First-principles data

formula & symmetry & theory & bulk modulus [GPa] \\
\hline
Mn$_{3}$Pd$_{12}$Y & P4/mmm, No. 123 & DFT (r2SCAN) & 154 \\
AuRuY$_{2}$ & P4/mmm, No. 123 & DFT (r2SCAN) & 104 \\
C$_{4}$H$_{5}$N$_{3}$I$_{2}$ & P$\bar{1}$, No. 2 & r²SCAN+rVV10 & 12 \\
GeInMg$_{2}$ & P2$_{1}$/m, No. 11 & DFT (r2SCAN) & 51 \\
NiPd$_{6}$Ta & I4/mmm, No. 139 & DFT (r2SCAN) & 199 \\
AlCaCu$_{2}$Si & Imm2, No. 44 & DFT (r2SCAN) & 88 \\
AsAuF$_{7}$ & P2$_{1}$/c, No. 14 & r²SCAN+rVV10 & 17 \\
Sc5Mg2Hf & I4/mmm & DFT (r2SCAN) & 57 \\